Computed values

r²SCAN run on MgPd2Sb (Fm-3m), (331) surface finished: surface energy = 0.9 J m⁻²